With r2SCAN+rVV10, we obtain for an O atom (in C5H7O2; bonded to C, and to Si of the surface; one of 2 alike) of reacted acetylacetone (enol) (split into C5H7O2 (on C and Si) and H (on C)) on clean 4H-SiC (11-20) (adsorbed at a surface density of 0.93 × 10¹⁴ per cm²) (remark: other products may be lower) a bond length O-C of 1.38 Å, a bond length O-Si (to the surface) of 1.66 Å and a height above the adsorbate-free surface's top heavy atom of 1.3 Å.
Calculations on an O atom (in C6O6W; bonded to C; 3.3 Å above the adsorbate-free surface's top heavy atom; one of 3 alike) of reacted W(CO)6 (turned into C6H2NO6W (with NH2 from the slab, on Hf)) on monoclinic HfO2(001) after amination, with bridge-bonded NH2 at 3.8 nm⁻² and bridge-bonded OH at 3.8 nm⁻² (adsorbed at a surface density of 0.95 × 10¹⁴ per cm²) with r2SCAN+rVV10 (remark: the surface is metastable, as it has a lower form; other products may be lower) yield a bond length O-C of 1.15 Å.
Calculations on an O atom (bonded to C, and to Si of the surface; one of 2 alike) of intact adsorbed CO2 on bare β-Si3N4 (0001) surface (adsorbed at a surface density of 0.67 × 10¹⁴ per cm²) with r2SCAN+rVV10 (remark: the surface is metastable, as it has a lower form) yield a bond length O-C of 1.34 Å, a bond length O-Si (to the surface) of 1.77 Å and a height above the adsorbate-free surface's top heavy atom of 1.1 Å.
With r2SCAN+rVV10, we obtain for an O atom (in a molecule with no bond to the surface; bonded to C; accepting 2 H bonds from O) of intact adsorbed 2,2,6,6-tetramethyl-3,5-heptanedione (enol) on hydroxylated α-Al2O3(0001), with 15.3 bridging OH per nm² (coverage 0.73 per nm²) a bond length O-C of 1.25 Å, a shortest hydrogen-bond length from H to its acceptor (accepted from O) of 1.62 Å and a height above the adsorbate-free surface's top heavy atom of 2.5 Å.
With r2SCAN+rVV10, we obtain for an O atom (bonded to C, and to Ru of the surface; one of 3 alike) of intact adsorbed Cr(CO)6 on Ru(0001) with one hcp-bound O atom per four top-layer Ru atoms (2×2 periodicity) (adsorbed at a surface density of 0.99 × 10¹⁴ per cm²) (remark: at best metastable, as a reacted form is lower) a bond length O-C of 1.24 Å, a bond length O-Ru (to the surface) of 2.12 Å and a height above the adsorbate-free surface's top heavy atom of 0.9 Å.
With HSE06 at r2SCAN's lattice, we obtain for O on C's site next to Sn on C's site in C (Fd-3m) (charge -1, C1 symmetry) a bond length O-C (at the defect) of 1.292 Å.
Calculations on an O atom (in C3NiO3; bonded to C) of the adsorbed product of the step Ni(CO)4 → Ni(CO)3* + CO* on uncovered (110) face of tungsten (adsorbed at a surface density of 0.88 × 10¹⁴ per cm²) with r2SCAN+rVV10 (remark: the product may have lower forms) yield a bond length O-C of 1.14 Å and a height above the adsorbate-free surface's top heavy atom of 4.7 Å.
Calculations on an O atom (in CO2; bonded to C) of reacted CO2 (inserted into a surface Si-Si bond) on Si(100)-(2×1) with every dimer capped by one NH2 and one H, the NH2 groups aligned on one side of the row (adsorbed at a surface density of 0.85 × 10¹⁴ per cm²) with r2SCAN+rVV10 (remark: other products may be lower) yield a bond length O-C of 1.21 Å and a height above the adsorbate-free surface's top heavy atom of 1.0 Å.
Calculations on an O atom (bonded to C and Ti, and to Ni of the surface) of intact adsorbed Ti(OiPr)4 on clean NiSi(010) (Pnma setting, b the shortest axis) (adsorbed at a surface density of 0.44 × 10¹⁴ per cm²) with r2SCAN+rVV10 (remark: the thin slab distorts; the surface is metastable, as it has a lower form; partly dissociated, with a bond stretched by over 18%) yield a bond length O-C of 1.44 Å, a bond length O-Ti of 1.89 Å, a bond length O-Ni (to the surface) of 2.01 Å and a height above the adsorbate-free surface's top heavy atom of 2.1 Å.
Calculations on an O atom (in CHO2; bonded to C; accepting an H bond from O) of the adsorbed product of the step OH* + HCOOH → O2CH* + H2O on rutile SnO2(110) bearing terminal and bridging OH at 4.7 and 4.7 nm⁻² respectively (adsorbed at a surface density of 0.78 × 10¹⁴ per cm²) with r2SCAN+rVV10 (remark: the product may have lower forms) yield a bond length O-C of 1.23 Å, a hydrogen-bond length from H to its acceptor (accepted from O) of 1.46 Å and a height above the adsorbate-free surface's top heavy atom of 1.2 Å.